low-cristobalite SiO2(101) carrying 4.9 single silanol (≡Si–OH) sites per nm², etch step (*O)2Si(OH)2 + H2O(g) + NH3(g) → (*O)Si(OH)3 + *OH + NH3(g) (H2O breaking the Si-O back bond, with NH3 as the proton's relay; once the site has reacted with 1 H2O), 1.63 nm² cell / HSE06-D3(BJ)//r2SCAN+rVV10 with a CCSD(T) cluster correction (remark: not checked against measurements; a better way to the gas may need less) / desorption energy of the gas-phase product 0.66 eV